First-principles data

When UNi₂P₂ (space group I4/mmm) is calculated with PBEsol+SOC, the density of states within about 0.4 eV of the Fermi level is 1.325 states/eV per atom, the largest spin moment on one atom is 1.158 μB and the largest orbital moment on one atom, in size is 1.347 μB.
When Bi_Sn (site 2 of 3) in Sn₃Si₈C₃ (space group Cm) (substitution level 1/9) is calculated with LDA, the density of states within about 0.4 eV of the Fermi level is 0.204 states/eV per atom.
When V_Cu[0] (4-fold site) in Sr₂Cu₃Se₂O₂ (space group I4/mmm) (36 atoms per supercell) is calculated with HSE (remark: doubtful: a missing or small moment may come from starting with too little spin, or none), the density of states within about 0.4 eV of the Fermi level is 0.176 states/eV per atom.
When V_Ga[0] in MgPt₂Ga (space group I4/mmm) (32 atoms per supercell) is calculated with r²SCAN+SOC, the density of states within about 0.4 eV of the Fermi level is 0.221 states/eV per atom.
We ran LDA on Ge_Si (site 5 of 5) in TaW₄Si₁₀ (space group I4/mmm) (10% Ge doping) and found that its density of states within about 0.4 eV of the Fermi level is 0.180 states/eV per atom.
When Cd_Ti in L12 TiPt₃ (space group Pm3̄m) (substitution level 1/8) is calculated with r²SCAN (remark: doubtful), the density of states within about 0.4 eV of the Fermi level is 0.399 states/eV per atom.
When Y_Mo (12-fold site) in Mo₃B₂ (space group P4/mbm) (8.33% Y doping) is calculated with HSE, the density of states within about 0.4 eV of the Fermi level is 0.397 states/eV per atom.
We ran HSE on Sb substituting for Sn in Zr5Sn3Si (space group P63/mcm) (1 in 12) and found that its density of states within about 0.4 eV of the Fermi level is 0.434 states/eV per atom.
We ran OFR2 on Inᵢ[0] in In₂Te (space group P3̄m1) (54 atoms per supercell) (remark: doubtful) and found that its density of states within about 0.4 eV of the Fermi level is 0.308 states/eV per atom.
We ran optPBE-vdW on MgCrPd₆ (space group P4/mmm) and found that its density of states within about 0.4 eV of the Fermi level is 0.998 states/eV per atom and its largest spin moment on one atom is 2.989 μB.
When Hf_Zr[0] (site 1 of 5) in HfZr₅NbN₇ (space group R3m) (42 atoms per supercell) is calculated with HISS, the density of states within about 0.4 eV of the Fermi level is 0.267 states/eV per atom.
We ran HSE12s on Cr₂Rh (space group Fd3̄m) and found that its density of states within about 0.4 eV of the Fermi level is 0.457 states/eV per atom.
We ran HSE on Lu_Y in YCu₄ (space group I4/mmm) (25% Lu doping) and found that its density of states within about 0.4 eV of the Fermi level is 0.366 states/eV per atom.
When Nb₂WSi₄Ge₂ (space group C2) is calculated with r²SCAN, the density of states within about 0.4 eV of the Fermi level is 0.296 states/eV per atom, the shear modulus (Hill average) is 147.0 GPa, the Young's modulus (Hill average) is 349.4 GPa, the energy of mixing from Nb2WSi6 and Nb2WGe6 in the C222 structure is 20.36 meV/atom, the Poisson's ratio (Hill average) is 0.189 and the longitudinal speed of sound in a polycrystal is 6.966 km/s.
We ran r²SCAN on SrAuZn₂Ga (space group Fmm2) and found that its density of states within about 0.4 eV of the Fermi level is 0.428 states/eV per atom.
When Nb2Pd4InGa (space group Pmmm) is calculated with BEEF-vdW, the density of states within about 0.4 eV of the Fermi level is 0.660 states/eV per atom.